Computed values

At the DFT-r2SCAN level, the point defect Al_Nb (q = 0) in tetragonal Al3 Cu3 Nb1 Ta1 (P4mm) (32-atom cell, from the pure elements) shows a defect formation energy of -0.50 eV. At the DFT (LDA) level, the point defect Sb_In (q = 0) in tetragonal In1 Sb1 Te2 (P4/mmm) (32-atom cell, from the pure elements) (remark: doubtful) shows a defect formation energy of 0.84 eV. According to DFT-r2SCAN, the point defect Ba_Hg (q = 0) in cubic Ba1 Hg1 Sn1 Sr1 (F-43m) (32-atom cell, from the pure elements) has a defect formation energy of 1.25 eV. At the DFT-PBEsol level, the point defect Mo_W (q = 0) (next to 4 Mo and 4 W) in cubic Mo1 Ta1 W2 (F-43m) (32-atom cell, from the pure elements) shows a defect formation energy of 0.09 eV. At the DFT-r2SCAN level, the point defect V_Ta (q = 0) (site 2 of 7) in orthorhombic Nb3 Ta13 (Amm2) (32-atom cell, Nb-rich) shows a defect formation energy of 2.92 eV. At the optB88-vdW level, a neutral Sn vacancy (next to 4 Ge) in SnGe3 (C2/m) (32-atom cell, Sn-rich) (remark: doubtful: it includes the strain energy of another functional's geometry) shows a defect formation energy of 1.59 eV. According to DFT-r2SCAN, the point defect V_Zn (q = 0) (site 4 of 6) in rhombohedral Hg1 S5 Se2 Zn6 (R3m) (42-atom cell, from the pure elements) has a defect formation energy of 4.32 eV. At the DFT-PBEsol level, the point defect V_Al (q = 0) (next to 4 Al, 2 Mo, 6 Ni and 2 Ti) in orthorhombic Al4 Mo1 Ni2 Ti1 (Pmm2) (32-atom cell, from the pure elements) shows a defect formation energy of 2.96 eV. According to DFT-PBEsol, the point defect V_Cu (q = 0) (7-fold site) in trigonal Cu2 Ge1 Sn1 Y2 (P3m1) (24-atom cell, from the pure elements) has a defect formation energy of 0.94 eV. According to N12, a neutral La interstitial in La3Te2S (P-3m1) (24-atom cell, from the pure elements) (remark: doubtful: it includes the strain energy of another functional's geometry) has a defect formation energy of 3.16 eV. At the DFT-r2SCAN level, the point defect V_Pd (q = 0) (site 3 of 5) in tetragonal Pd14 Sn1 Zr1 (P4/mmm) (32-atom cell, from the pure elements) shows a defect formation energy of 1.61 eV. According to DFT-r2SCAN, a neutral As vacancy (site 3 of 4) in In7GaP2As6 (Pmm2) (32-atom cell, from the pure elements) has a defect formation energy of 2.83 eV. At the DFT-r2SCAN level, the point defect Fᵢ (q = 0) in orthorhombic As3 Cs2 (Fmmm) (30-atom cell, Cs-rich) shows a defect formation energy of -3.42 eV. According to DFT-PBEsol, the point defect Y_Sc (q = 0) in monoclinic B1 Br5 Sc2 Y2 (C2/m) (30-atom cell, from the pure elements) has a defect formation energy of -0.14 eV. According to DFT-r2SCAN, the point defect Hf_Cu (q = 0) in tetragonal Cu2 Ga2 Hf1 Ni2 Ti1 (P-4m2) (32-atom cell, from the pure elements) has a defect formation energy of 1.58 eV. According to DFT-PBEsol, the point defect V_Al (q = 0) (next to 6 Al, 2 Pt, 2 Rh and 4 Ru) in orthorhombic Al3 Pt1 Rh1 Ru1 (Amm2) (24-atom cell, from the pure elements) has a defect formation energy of 3.24 eV.